Simulation summary

bare W(110), reaction C4H9* + H2O → C4H10 + OH* at a full inhibitor layer of butanethiol (bound by BuSH → C4H9* + S* + ½ H2; 2.7 per nm²), 1.48 nm² cell by r2SCAN+rVV10 (remark: this method missed its lab check on layers' densities and losses; includes a rearrangement of the surface) → activation barrier relative to the adsorbed state 0.88 eV
otherwise Cl-covered Si(001)-2×1, reaction SiH3Cl(g) → SiH3* + Cl* (dissociative adsorption) at the two atoms of one dimer (bare Si and bare Si), 2.36 nm² cell by r2SCAN+rVV10 (remark: this method missed its lab check on barriers) → activation energy E_a measured from the adsorbed state 0.21 eV, E(TS) − E(separated reactants) -0.47 eV, barrier ΔE‡ to the back reaction 1.96 eV
amorphous In-Ga-Zn oxide (In:Ga:Zn = 2:1:2), O atom (neighbours Zn at 1.94 Å (which has 4 O), Ga at 1.96 Å (5 O), Zn at 2.03 Å (6 O), Zn at 2.07 Å (5 O)), defect-free, quenched sample 3, 1 eV broadening, energy scale calibrated to ZnO's measured peak by LAK with a full core hole on r2SCAN geometries (remark: not checked against measurements; a learned potential made the glass) → O K-edge absorption cross section at the 1st of 2 peaks 1.26 Mb, O K-edge XAS peak cross-section (peak 2 of 2) 0.81 Mb
amorphous multicomponent oxide with In, Ga and Zn cations in a mole ratio of 5:1:6, Zn atom (bonded to 4 O at 1.88 to 2.01 Å), quenched, defect-free, sample ID 4 by r2SCAN with semicore states (remark: such values missed their lab check; a learned potential made the glass) → C_Q (e²qQ/h) of ⁶⁷Zn 17.2 MHz
rutile MgF2 in P42/mnm, interstitial B by r2SCAN with HSE06 band edges (remark: a lower state may be missing) → most positive stable charge state 3 e, lowest stable charge state -1 e
monoclinic HZO in No. 7, W_Hf, net spin moment: 2 μB for charge -2, 1 μB for charge -3 by HSE (remark: one charge is never the lowest (negative U); such barriers missed their lab check, and real ones can be far lower) → electron capture barrier E_b (classical, CCD, initial charge state q = -2) 0.17 eV
wurtzite zinc oxide, Pd_Zn, net spin moment: 2 μB for charge +2, 3 μB for charge +1 by HSE (remark: a lower electronic state was found; one vibration describes it poorly; from an extrapolated curve; such values missed their lab check) → S_HR in charge state +2, from the geometry of charge state +1 34
the reaction SiH3* → SiH2* + H* on Cu(111) by r2SCAN+rVV10//rev-vdW-DF2 (remark: not checked against measurements) → reaction energy for separately adsorbed reactants and products -0.04 eV
siloxane-bridged (0001) surface of α-quartz SiO2, initially bare, after substitution of 2 Cl for each of 1.4 O atoms per nm², 1.44 nm^2 surface supercell by r2SCAN+rVV10 (remark: a rebuilt layer, which a real surface needn't reach) → mean net atomic charge (Bader) of added Cl with 1 Si neighbours -0.78 e, average Cl-Si distance for added Cl with 1 bonded Si neighbors 2.010 angstrom
freestanding HfO2 membrane with (101) faces and 8 cation layers, derived from the polar oIII polymorph (Pca2_1), polar axis [001], NH occupying surface O sites at a coverage of 1 per 36 Å² on each face by r2SCAN+rVV10 (remark: not checked against measurements; it may have no barrier to the lower form; only metastable) → normalised mid-film polar displacement δ/δ_bulk along the bulk displacement direction 61 %, absolute in-plane polar displacement of the cations with respect to the anions at mid-film 0.175 angstrom, surface-normal component of the polar displacement at mid-thickness (cations vs. anions, toward the positive face) 0.079 angstrom
cation-deficient wurtzite Al0.75Sc0.25N with 2.08% of cation sites vacant to compensate Zr on 6.25% of cation sites, single-domain (0001) epitaxial film, +1% biaxial strain, alloy modeled by one Al32Sc12Zr3N48 SQS by r2SCAN+rVV10 (remark: not checked against measurements) → C11 294 GPa, C12 146 GPa, C13 125 GPa, C33 201 GPa, C44 112 GPa
amorphous In-Ga-Zn oxide (In:Ga:Zn = 3:1:1), O atom (bonded to 3 In; to 3 In and 1 Ga without the defect; 1.75 Å from the defect) at interstitial H (charge -1; as a hydroxyl; nearest metals Ga at 2.5 Å, In at 2.7 Å, In at 3.0 Å, In at 3.0 Å and In at 3.3 Å) by HSE06 on r2SCAN geometries (remark: such values missed their lab check; a learned potential made the glass; it may ionize in a larger cell; metals trap two of the electrons, and in HSE06 such forms are almost never as stable as charge +1; includes a lasting rearrangement of the glass) → ¹⁷O C_Q 3.50 MHz
a vacancy of Sn in free-standing monolayer SnS (puckered) by r2SCAN+rVV10 with spin–orbit coupling (remark: such values missed their lab check) → trap level E_t − E_v (0/2-) 0.83 eV, trap depth E_c − E_t (0/2-) 0.96 eV, ε(0/-2) vs. vacuum -4.13 eV
Mo(110) (bare) versus SiOCH, represented by methylated amorphous SiO2 with 2.8 Si–CH3 and 1.4 OH per nm², initial uptake of MoOCl4 with no inhibitor, p_precursor = 10 Pa by transition-state theory on optB88-vdW//r2SCAN+rVV10 (no better than guessing on published processes) (remark: r2SCAN+rVV10 missed its lab check on sticking probabilities; first steps on ideal surfaces, not a film's selectivity; one patch of a glass that a learned potential made; the slab may have a lower form; this approach missed its lab check on selectivity; uptake on Mo(110) may be too high) → base-10 logarithm of the uptake rate on Mo(110) relative to SiOCH at 250 °C 2.8, base-10 logarithm of the uptake rate on Mo(110) relative to SiOCH at 400 °C 3.2, base-10 logarithm of the uptake rate on Mo(110) relative to SiOCH at 550 °C 3.5
the reaction cyclo[C(CHC)CHCCHCHCH]* + O* → cyclo[C(CHC)CCCHCHCH]* + OH* on Ru(0001) by rev-vdW-DF2 (remark: this method missed its lab check; a much lower path may exist) → transition-state energy relative to the separately adsorbed reactants 2.15 eV
gaseous GeHMe⁻, doublet, anion of: hydrido(methyl)germanium by ωB97X-D3(BJ) → zero-point vibrational energy (ZPVE) 1.104 eV, lowest harmonic vibrational wavenumber 192 cm-1, maximum harmonic wavenumber ν̃_max 3089 cm-1